Calculated properties

Within detailed balance with unit sticking on rev-vdW-DF2, F atom adsorbed on the Co/Si-terminated (100) surface of CoSi (remark: this method missed its lab check on binding energies) is found to have a log10 of the desorption rate constant in s⁻¹ (200 °C) of -38.5, a log10 of the desorption rate constant in s⁻¹ (300 °C) of -29.3 and a log10 of the desorption rate constant in s⁻¹ (400 °C) of -22.8.

Within detailed balance with unit sticking on optB88-vdW//rev-vdW-DF2, PF3 adsorbed on Si-terminated PtSi(011) (axes b < a < c) (remark: the same calculation in rev-vdW-DF2 missed its lab check on binding energies) is found to have a log10 of the desorption rate constant in s⁻¹ (200 °C) of 12.7, a log10 of the desorption rate constant in s⁻¹ (300 °C) of 13.3 and a log10 of the desorption rate constant in s⁻¹ (400 °C) of 13.7.

surface-bound SiCl4 on silicon-terminated Mo3Si(110) was studied in detailed balance with unit sticking on r²SCAN+rVV10//rev-vdW-DF2 (remark: the same calculation in rev-vdW-DF2 missed its lab check on binding energies), where its log10 of the desorption rate constant in s⁻¹ (200 °C) equals 11.3, its log10 of the desorption rate constant in s⁻¹ (300 °C) equals 11.9 and its log10 of the desorption rate constant in s⁻¹ (400 °C) equals 12.4.

Within detailed balance with unit sticking on optB88-vdW//rev-vdW-DF2, AlI3 adsorbed on Cu(111) (remark: the same calculation in rev-vdW-DF2 missed its lab check on binding energies) is found to have a log10 of the desorption rate constant in s⁻¹ (200 °C) of -7.4, a log10 of the desorption rate constant in s⁻¹ (300 °C) of -3.3 and a log10 of the desorption rate constant in s⁻¹ (400 °C) of -0.4.

Co(acac)2 adsorbed on Si-terminated CoSi2(111) (acac: acetylacetonate) was studied in detailed balance with unit sticking on r²SCAN+rVV10//rev-vdW-DF2 (remark: the same calculation in rev-vdW-DF2 missed its lab check on binding energies; may be bound too weakly, as this method favours another spin), where its log10 of the desorption rate constant in s⁻¹ (200 °C) equals -1.8, its log10 of the desorption rate constant in s⁻¹ (300 °C) equals 2.2 and its log10 of the desorption rate constant in s⁻¹ (400 °C) equals 4.9.

Within detailed balance with unit sticking on optB88-vdW//rev-vdW-DF2, Al(CH3)Cl2 adsorbed on the Ni(111) surface (remark: the same calculation in rev-vdW-DF2 missed its lab check on binding energies; a bond is so stretched that an adsorbate may be little more than its pieces; some starts fell apart, so it may be short-lived) is found to have a log10 of the desorption rate constant in s⁻¹ (200 °C) of -1.3, a log10 of the desorption rate constant in s⁻¹ (300 °C) of 1.8 and a log10 of the desorption rate constant in s⁻¹ (400 °C) of 3.9.

Within detailed balance with unit sticking on optB88-vdW//rev-vdW-DF2, Si(CH3)3(N(CH3)2)* on W(110) (remark: the same calculation in rev-vdW-DF2 missed its lab check on binding energies) is found to have a log10 of the desorption rate constant in s⁻¹ (200 °C) of 6.5, a log10 of the desorption rate constant in s⁻¹ (300 °C) of 8.6 and a log10 of the desorption rate constant in s⁻¹ (400 °C) of 10.0.

AlH2(N(CH3)2) adsorption on Al/Ni-terminated NiAl(110) was studied in detailed balance with unit sticking on optB88-vdW//rev-vdW-DF2 (remark: the same calculation in rev-vdW-DF2 missed its lab check on binding energies), where its log10 of the desorption rate constant in s⁻¹ (200 °C) equals -6.2, its log10 of the desorption rate constant in s⁻¹ (300 °C) equals -2.0 and its log10 of the desorption rate constant in s⁻¹ (400 °C) equals 0.9.

Within detailed balance with unit sticking on r²SCAN+rVV10//rev-vdW-DF2, surface-bound CH3OH on silicon-terminated NiSi2(111) (remark: the same calculation in rev-vdW-DF2 missed its lab check on binding energies) is found to have a log10 of the desorption rate constant in s⁻¹ (200 °C) of 10.4, a log10 of the desorption rate constant in s⁻¹ (300 °C) of 11.3 and a log10 of the desorption rate constant in s⁻¹ (400 °C) of 11.9.

AlH2Cl/γ-TiAl(110) (Al-terminated) was studied in detailed balance with unit sticking on RPBE//rev-vdW-DF2 (remark: the same calculation in rev-vdW-DF2 missed its lab check on binding energies; a bond is so stretched that an adsorbate may be little more than its pieces), where its log10 of the desorption rate constant in s⁻¹ (200 °C) equals 1.0, its log10 of the desorption rate constant in s⁻¹ (300 °C) equals 3.8 and its log10 of the desorption rate constant in s⁻¹ (400 °C) equals 5.7.

Within detailed balance with unit sticking on optB88-vdW//rev-vdW-DF2, HMe-amd adsorbed on Ni-terminated δ-Ni2Si(100) (axes b < a < c) (HMe-amd: N,N'-dimethylacetamidine) (remark: the same calculation in rev-vdW-DF2 missed its lab check on binding energies) is found to have a log10 of the desorption rate constant in s⁻¹ (200 °C) of -1.7, a log10 of the desorption rate constant in s⁻¹ (300 °C) of 1.8 and a log10 of the desorption rate constant in s⁻¹ (400 °C) of 4.3.

Within detailed balance with unit sticking on RPBE//rev-vdW-DF2, AlF on Al/Ir-terminated IrAl(110) (remark: the same calculation in rev-vdW-DF2 missed its lab check on binding energies) is found to have a log10 of the desorption rate constant in s⁻¹ (200 °C) of -14.2, a log10 of the desorption rate constant in s⁻¹ (300 °C) of -9.0 and a log10 of the desorption rate constant in s⁻¹ (400 °C) of -5.3.

Al(CH3CH(CH3)O)(N(CH3)2)2 adsorbed on Al-terminated Al3Ti(110) was studied in detailed balance with unit sticking on RPBE//rev-vdW-DF2 (remark: the same calculation in rev-vdW-DF2 missed its lab check on binding energies), where its log10 of the desorption rate constant in s⁻¹ (200 °C) equals 10.8, its log10 of the desorption rate constant in s⁻¹ (300 °C) equals 12.7 and its log10 of the desorption rate constant in s⁻¹ (400 °C) equals 13.9.

Within detailed balance with unit sticking on optB88-vdW//rev-vdW-DF2, CH3CH2CHCH2 adsorbed on the Ru(10-11) surface (remark: the same calculation in rev-vdW-DF2 missed its lab check on binding energies) is found to have a log10 of the desorption rate constant in s⁻¹ (200 °C) of 0.4, a log10 of the desorption rate constant in s⁻¹ (300 °C) of 3.4 and a log10 of the desorption rate constant in s⁻¹ (400 °C) of 5.5.

Within detailed balance with unit sticking on RPBE//rev-vdW-DF2, CH3CH(CH3)NCHCHNC(CH2)CH3 adsorbed on Ni/Si-terminated NiSi(111) (remark: the same calculation in rev-vdW-DF2 missed its lab check on binding energies) is found to have a log10 of the desorption rate constant in s⁻¹ (200 °C) of -0.6, a log10 of the desorption rate constant in s⁻¹ (300 °C) of 3.2 and a log10 of the desorption rate constant in s⁻¹ (400 °C) of 5.8.

CH3OH on Si-terminated RhSi(011) (MnP prototype, axes b < a < c) was studied in detailed balance with unit sticking on r²SCAN+rVV10//rev-vdW-DF2 (remark: the same calculation in rev-vdW-DF2 missed its lab check on binding energies), where its log10 of the desorption rate constant in s⁻¹ (200 °C) equals 5.9, its log10 of the desorption rate constant in s⁻¹ (300 °C) equals 7.6 and its log10 of the desorption rate constant in s⁻¹ (400 °C) equals 8.8.